Simulation summary

Task: estimate the ωB97M-V//ωB97X-D3(BJ) result for fragmentation of a free RhO molecule into Rh⁺ + O⁻ by inelastic electron scattering (remark: not checked against measurements; unsure, as CCSD(T) disagrees; an atom's spin-orbit lowering may be too small).
Answer: Eth (thermochemical, 0 K) 9.69 eV

Task: estimate the B2GP-PLYP-D3(BJ)//ωB97X-D3(BJ) result for the gas-phase dissociative electron attachment e⁻ + AlH2(vinyl) → AlH(vinyl)⁻ + H (remark: not checked against measurements).
Answer: Eth (thermochemical, 0 K) 2.58 eV

Task: estimate the ωB97M-V//ωB97X-D3(BJ) result for the O-loss channel forming In(OH)⁻ in DEA to gaseous InO(OH) (remark: not checked against measurements).
Answer: Eth (thermochemical, 0 K) 2.20 eV

Q: What does r2SCAN-D4//ωB97X-D3(BJ) give for the gas-phase dissociative electron attachment e⁻ + dmbd → CH3CCH2⁻ + CH3CCH2 (parent molecule: 2,3-dimethyl-1,3-butadiene) (remark: not checked against measurements)?
A: The Eth (thermochemical, 0 K) is 3.80 eV.

Q: What does CCSD(T)//ωB97X-D3(BJ) give for the gas-phase dissociative ionization e⁻ + Si(iPr)Cl3 → SiCl3⁺ + iPr + 2 e⁻ (remark: not checked against measurements)?
A: The Eth (thermochemical, 0 K) is 11.63 eV.

Q: What does CCSD(T)//ωB97X-D3(BJ) give for the gas-phase ion-pair formation e⁻ + AlMe(CF3) → Al(CF3)⁺ + CH3⁻ + e⁻ (remark: not checked against measurements)?
A: The Eth (thermochemical, 0 K) is 10.53 eV.

Q: What does ωB97M-V//ωB97X-D3(BJ) give for dissociative ionization of gaseous CoBr₂ into CoBr + Br⁺ + 2 e⁻ by electron impact (remark: not checked against measurements)?
A: The Eth (thermochemical, 0 K) is 15.15 eV.

Q: What does ωB97M-V//ωB97X-D3(BJ) give for the gas-phase dissociative electron attachment e⁻ + V(O)Me → VMe + O⁻ (remark: not checked against measurements; unsure, as CCSD(T) disagrees)?
A: The Eth (thermochemical, 0 K) is 4.77 eV.

Q: What does B2GP-PLYP-D3(BJ)//ωB97X-D3(BJ) give for the gas-phase dissociative ionization e⁻ + SeCl(NHMe) → Se(NHMe)⁺ + Cl + 2 e⁻ (remark: not checked against measurements)?
A: The Eth (thermochemical, 0 K) is 10.51 eV.

Q: What does r2SCAN-D4//ωB97X-D3(BJ) give for the gas-phase ion-pair formation e⁻ + SnCl3(NEtMe) → SnCl3⁻ + NEtMe⁺ (rearranged) + e⁻ (remark: not checked against measurements)?
A: The Eth (thermochemical, 0 K) is 3.58 eV.

Q: What does B2GP-PLYP-D3(BJ)//ωB97X-D3(BJ) give for the EI fragmentation BF(NH₂) + e⁻ → [NH₂]⁺ + BF + 2e⁻ (gas phase) (remark: not checked against measurements)?
A: The Eth (thermochemical, 0 K) is 14.51 eV.

Q: What does CCSD(T)//ωB97X-D3(BJ) give for the gas-phase ion-pair formation e⁻ + Nb(NtBu)H2 → Nb(NtBu)H⁺ + H⁻ + e⁻ (remark: not checked against measurements; some of this molecule's thresholds have a large triples correction)?
A: The Eth (thermochemical, 0 K) is 8.83 eV.

Task: estimate the ωB97M-V//ωB97X-D3(BJ) result for Cl⁻ production by DEA to gas-phase HfF₃Cl with HfF₃ as the neutral fragment (remark: not checked against measurements).
Answer: Eth (thermochemical, 0 K) 1.75 eV

Task: estimate the r2SCAN-D4//ωB97X-D3(BJ) result for the gas-phase dissociative ionization e⁻ + IMe → C5H7N2⁺ (SMILES [CH2]n1[c-][n+](C)cc1) + H + 2 e⁻ (parent molecule: 1,3-dimethylimidazol-2-ylidene).
Answer: Eth (thermochemical, 0 K) 10.81 eV

Q: What does B2GP-PLYP-D3(BJ)//ωB97X-D3(BJ) give for the BCl₃⁺ + AsH₃ + 2e⁻ channel in electron ionization of gas-phase BCl₃(AsH₃) (remark: not checked against measurements)?
A: The Eth (thermochemical, 0 K) is 11.40 eV.

Q: What does PBE0-D3(BJ)//ωB97X-D3(BJ) give for the gas-phase dissociative ionization e⁻ + Ni(CNMe) → Ni + CNMe⁺ + 2 e⁻ (CNMe: methyl isocyanide) (remark: not checked against measurements; the double hybrid and the other functionals disagree)?
A: The Eth (thermochemical, 0 K) is 12.51 eV.

Task: estimate the B2GP-PLYP-D3(BJ)//ωB97X-D3(BJ) result for the F-loss channel forming ZrF₃(OH₂)⁻ in DEA to gaseous ZrF₄(OH₂) (remark: not checked against measurements).
Answer: Eth (thermochemical, 0 K) 6.02 eV

Task: estimate the B2GP-PLYP-D3(BJ)//ωB97X-D3(BJ) result for the gas-phase dissociative electron attachment e⁻ + SnMe(NH2)2 → SnMe(NH2)⁻ + NH2 (remark: not checked against measurements).
Answer: Eth (thermochemical, 0 K) 1.24 eV

Task: estimate the ωB97M-V//ωB97X-D3(BJ) result for the gas-phase dissociative electron attachment e⁻ + SiMe2(OSiMe3) → SiMe(OSiMe3)⁻ + CH3 (remark: not checked against measurements).
Answer: Eth (thermochemical, 0 K) 2.09 eV

Task: estimate the PBE0-D3(BJ)//ωB97X-D3(BJ) result for the gas-phase dissociative ionization e⁻ + Au(CO) → Au + CO⁺ + 2 e⁻ (remark: not checked against measurements).
Answer: Eth (thermochemical, 0 K) 14.73 eV

Task: estimate the ωB97M-V//ωB97X-D3(BJ) result for the gas-phase reaction e + Mg(O₂CH) → Mg⁺ + O₂CH + 2e (remark: not checked against measurements).
Answer: Eth (thermochemical, 0 K) 11.22 eV

Task: estimate the ωB97M-V//ωB97X-D3(BJ) result for the gas-phase dissociative electron attachment e⁻ + BaMe2 → BaMe⁻ + CH3 (remark: not checked against measurements).
Answer: Eth (thermochemical, 0 K) 1.35 eV

Q: What does B2GP-PLYP-D3(BJ)//ωB97X-D3(BJ) give for the gas-phase dissociative ionization e⁻ + (SiMe2OMe)2O → (CH3)2SiOSi(CH3)2OCH3 + OCH3⁺ (rearranged) + 2 e⁻ (parent molecule: 1,3-dimethoxytetramethyldisiloxane) (remark: not checked against measurements)?
A: The Eth (thermochemical, 0 K) is 12.38 eV.

Q: What does CCSD(T)//ωB97X-D3(BJ) give for dissociative ionization of gaseous HNO into NH + O⁺ + 2 e⁻ by electron impact (remark: not checked against measurements)?
A: The Eth (thermochemical, 0 K) is 18.53 eV.